Hf6BiSb (hafnium bismuth antimonide) (P-6m2, #187) by RPBE => DOS near EF (about ±0.2 eV) 1.237 states/eV per atom
half-Heusler MgCuSb (F-43m, #216), ε_biax = +0.75% in the (001) plane by DFT (r2SCAN) => DOS near EF (about ±0.2 eV) 0.098 states/eV per atom
Mn2Fe2CoNi3 (P4mm), at 20 GPa by DFT (r2SCAN) => DOS near EF (about ±0.2 eV) 0.594 states/eV per atom, largest local magnetic moment (spin contribution) 3.313 μ_B
LuCo3P2 (lutetium cobalt phosphide) (P6/mmm, #191) by DFT-PBE => DOS near EF (about ±0.2 eV) 0.628 states/eV per atom, largest local magnetic moment (spin contribution) 0.100 μ_B
InNbS2Se2 (Pm, #6), +1.5% uniaxial deformation along [001], cell otherwise fixed by rev-vdW-DF2 (remark: doubtful) => DOS near EF (about ±0.2 eV) 0.188 states/eV per atom
Fe-Pt-Pd-Ni compound Fe2Pt2PdNi (Cm, #8) by DFT-PBEsol => DOS near EF (about ±0.2 eV) 0.895 states/eV per atom, near-EF spin polarization -49.39 %, largest local magnetic moment (spin contribution) 2.957 μ_B
CrVN2 (chromium vanadium nitride) (I4mm, #107) by AM05 => DOS near EF (about ±0.2 eV) 0.476 states/eV per atom, Fermi-surface average of vF 3.823 10⁵ m/s
HfSiTe, sheet by MS2 (remark: doubtful) => DOS near EF (about ±0.2 eV) 0.302 states/eV per atom
Ru3Ni2Ge2Si3 (Cmmm, #65) by PBE+D3(BJ) => DOS near EF (about ±0.2 eV) 0.318 states/eV per atom
CuS (copper sulfide) (P42/mmc, #131) by DFT-PBE => DOS near EF (about ±0.2 eV) 0.398 states/eV per atom, Fermi-surface average of vF 6.123 10⁵ m/s
CoNi2O3 (cobalt nickel oxide) (P-3m1, #164) by DFT-PBE (remark: doubtful) => DOS near EF (about ±0.2 eV) 0.752 states/eV per atom, near-EF spin polarization -34.44 %
ZrTi4N5 (zirconium titanium nitride) (I4/m, #87) by DFT (r2SCAN) => DOS near EF (about ±0.2 eV) 0.415 states/eV per atom